## β-Si3N4, As incorporated on the Si sublattice, q = -1, As relaxed off-site to a vacancy–interstitial-like geometry, no electron–phonon scattering, defect density 1e20 cm⁻³, isotropic average
r²SCAN + T-matrix and Boltzmann transport results
remark: this method missed its lab check on dopants that give free carriers; the defect's scattering is probably a little low; may not be converged in the phonon mesh; this method makes the pure crystal's conductivity far too high
increase in inverse thermal conductivity at 300 K: 7.3 m K/kW

## added Mo atom in a-Ta4N5, initial guess: largest voids, structure relaxed, mean across sites
RPBE on r²SCAN geometries results
remark: not checked against measurements; a learned potential made the glass; the glass settled further at some sites
formation energy with μ_Mo = E(bulk Mo): 1.22 eV

## α-cristobalite SiO2(101) with 4.9 NH2 per nm², etch step (*O)3Si(NH2) + HF(g) + NH3(g) → (*O)2SiF(NH2) + *OH + NH3(g) (HF breaking the Si-O back bond, with NH3 as the proton's relay), supercell cross-section 1.63 nm²
r²SCAN+rVV10 results
remark: not checked against measurements; the surface is metastable, as it has a lower form
co-adsorption energy of the two reactant molecules (negative if bound): -1.37 eV
reaction energy ΔE_r (free reactants → free products): -0.01 eV
energy of reaction for the most favourable site examined, with reactants and products at infinite separation: -0.58 eV
energy change on forming the adsorbed products from the separated reactants: -0.46 eV

## wurtzite-type GaN substituted with magnesium on 12.5% of the cation sites and compensating nitrogen vacancies on 4.17% of the nitrogen sites, σ = 0, monodomain, single SQS configuration, Ga42Mg6N46
r2SCAN results
remark: the same calculation in r2SCAN+rVV10 missed its lab check
piezoelectric tensor component d33: 4.2 pm/V
piezoelectric tensor component d31: -2.0 pm/V
piezoelectric tensor component d15: -4.0 pm/V
effective piezoelectric coefficient d33,f of a clamped film along c: 3.07 pm/V

## clean C54-TiSi2(001), surface Ti atom (bonded to 8 Si, and to C of the adsorbate; 0.1 Å above the adsorbate-free surface's top heavy atom) beside intact adsorbed HfCp(NMe2)3, surface concentration Γ = 0.64 nm⁻²
PBEsol ΔSCF on r²SCAN+rVV10 geometries results
remark: its lab check passed, but had no case like this; the thin slab distorts; the surface is metastable, as it has a lower form; partly dissociated, with a bond stretched by over 18%; its calibration, in a metal, may not carry over
Ti 2p3/2 binding energy (referenced to the Fermi level, calibrated to one measured line): 453.93 eV

## Si3N4 on Si(111), Si atom (bonded to 1 H at 1.46 Å and 3 N at 1.67 to 1.82 Å; 3.6 Å into the amorphous Si3N4 from the interface) in a stack
HSE06 results
remark: one small model of the interface
IAO partial charge on Si in the ground state: 1.27 e

## the aqueous cleavage of the Ti-O bond of Ti(OH)2F-OTi(OH)3 (a cluster model of TiO2) by H3PO4, 3 further explicit waters, etchant at 1 mol/L, a path on which the metal first binds the new group
ωB97M-V/SMD//B3LYP-D4 results
remark: this method missed its lab check; includes the metal's uptake of water; the metal may hold too few waters; forms with a further bridge, which can be much lower, were left out
reactant complex (RC) electronic energy relative to infinitely separated reactants: -72.0 kJ/mol
ΔE_elec of TS1 (Ti-O formation) vs. separated reactants: -63.2 kJ/mol
electronic energy of the first intermediate (bond intact, new non-water ligand on the metal) relative to the separated reactants: -104.1 kJ/mol
electronic energy ΔE of the second TS (transfer of H) measured from the separated reactants: -69.4 kJ/mol
electronic energy, with respect to the isolated reactants, of the second intermediate with the bond unbroken and a new group other than H2O bound to the metal centre: -92.9 kJ/mol
electronic energy of the product complex relative to the isolated reactants: -56.8 kJ/mol

## substrate-free ZrO2 film 5 cation layers thick, cut parallel to the (111) plane of the cubic Fm-3m crystal, no adsorbates, symmetry imposed
r²SCAN+rVV10 results
remark: the same calculation in HSE06 missed its lab check; keeps its phase only while its symmetry is held; the k-mesh can miss a band edge
ionisation energy I from bulk E_v (mean of top and bottom faces): 7.19 eV